Simulation summary

Calculations on a nearest-neighbor v<sub>Si</sub>–O<sub>C</sub> pair in 3C-SiC (3C host, spin-3/2 center in the +1 charge state, symmetry close to C_3v) with PBEsol on HSE06 geometries (remark: a state with opposed spins is lower; not HSE06's ground state) yield a total spin-up minus spin-down population of the C atoms of 2.74 electrons, a total spin-up minus spin-down population of the O atoms of 0.03 electrons and a total spin-up minus spin-down population of the Si atoms of 0.23 electrons.
With r2SCAN on HSE06 geometries, we obtain for a nearest-neighbor Si<sub>Hf</sub>–C<sub>O</sub> pair in m-HfO<sub>2</sub> (defect charge +3, S = 1/2, O position (3 × Hf, d<sub>avg</sub> = 2.08 Å), ~C1 point symmetry) a total spin-up minus spin-down population of the C atoms of 0.56 electrons, a total spin-up minus spin-down population of the Hf atoms of 0.11 electrons, a total spin-up minus spin-down population of the O atoms of 0.30 electrons and a total spin-up minus spin-down population of the Si atoms of 0.02 electrons.
With HSE06, we obtain for a nearest-neighbor C<sub>i</sub>–Ge<sub>Si</sub> pair in diamond cubic Si in Fd-3m, #227 (q = +1, S = 1/2, approximate Cs symmetry) (remark: sensitive to the k-mesh) a total spin-up minus spin-down population of the C atoms of 0.57 electrons, a total spin-up minus spin-down population of the Ge atoms of 0.00 electrons and a total spin-up minus spin-down population of the Si atoms of 0.43 electrons.
Calculations on a C<sub>N</sub> center in β-Si<sub>3</sub>N<sub>4</sub> in P6<sub>3</sub>/m, #176 (0 charge state, spin-1/2, at the N site with 3 Si neighbors at an average distance of 1.73 Å, near-C_3h symmetry) with PBEsol on HSE06 geometries yield a total spin-up minus spin-down population of the C atoms of 0.65 electrons, a total spin-up minus spin-down population of the N atoms of 0.27 electrons and a total spin-up minus spin-down population of the Si atoms of 0.07 electrons.
With PBEsol on HSE06 geometries, we obtain for C on Si's site in α-quartz SiO2 in P3221 (charge +1, spin 1/2, about C1 symmetry) a total spin-up minus spin-down population of the C atoms of 0.00 electrons, a total spin-up minus spin-down population of the O atoms of 1.01 electrons and a total spin-up minus spin-down population of the Si atoms of -0.01 electrons.
With DD-PBE0 on HSE06 geometries, we obtain for a nearest-neighbor F<sub>O</sub>–C<sub>O</sub> pair in β-Ga<sub>2</sub>O<sub>3</sub> in C2/m, #12 (q = 0, S = 1/2, 3-fold and 3-fold coordinated O sites with mean Ga–O distances of 1.91 and 1.87 Å, approximate C1 symmetry) (remark: this charge is never the stable one) a total spin-up minus spin-down population of the C atoms of 0.82 electrons, a total spin-up minus spin-down population of the F atoms of 0.01 electrons, a total spin-up minus spin-down population of the Ga atoms of 0.03 electrons and a total spin-up minus spin-down population of the O atoms of 0.15 electrons.
Calculations on a nearest-neighbor v<sub>O</sub>–C<sub>O</sub> pair in bixbyite In<sub>2</sub>O<sub>3</sub> (charge state +1, total spin 1/2, approximate point group C1) with PBEsol on HSE06 geometries (remark: this charge is never the stable one) yield a total spin-up minus spin-down population of the C atoms of 0.66 electrons, a total spin-up minus spin-down population of the In atoms of 0.06 electrons and a total spin-up minus spin-down population of the O atoms of 0.28 electrons.
With PBEsol on HSE06 geometries, we obtain for interstitial C in zinc-blende SiGe in F-43m (an ordered alloy, charge -1, spin 1/2, about Cs symmetry) a total spin-up minus spin-down population of the C atoms of 0.01 electrons, a total spin-up minus spin-down population of the Ge atoms of 0.62 electrons and a total spin-up minus spin-down population of the Si atoms of 0.36 electrons.
With r2SCAN on HSE06 geometries, we obtain for a nearest-neighbor H<sub>i</sub>–C<sub>O</sub> pair in monoclinic ZrO<sub>2</sub> (defect charge 0, S = 1/2, O position (3 × Zr, d<sub>avg</sub> = 2.09 Å), ~C1 point symmetry) (remark: this charge is never the stable one) a total spin-up minus spin-down population of the C atoms of 0.68 electrons, a total spin-up minus spin-down population of the H atoms of 0.06 electrons, a total spin-up minus spin-down population of the O atoms of 0.18 electrons and a total spin-up minus spin-down population of the Zr atoms of 0.07 electrons.
With PBEsol on HSE06 geometries, we obtain for C on N's site next to a vacancy of N in Si2N2O in Cmc21 (charge +3, spin 1/2, about C1 symmetry) a total spin-up minus spin-down population of the C atoms of 0.73 electrons, a total spin-up minus spin-down population of the N atoms of 0.14 electrons, a total spin-up minus spin-down population of the O atoms of 0.09 electrons and a total spin-up minus spin-down population of the Si atoms of 0.05 electrons.